B6PBi3Sb2 (P3m1), +2.4% uniaxial strain along [1-100], other dimensions held; hybrid DFT (HSE06); theoretical direct band gap 0.392 eV; elastic strain energy 6.756 meV atom⁻¹; applied uniaxial stress (σ > 0 for tension) 5.120 GPa
triclinic Ta-Nb compound Ta4Nb7 (P-1, #2), at a pressure of 12 GPa; DFT (r2SCAN); atomic volume 17.0 A^3/atom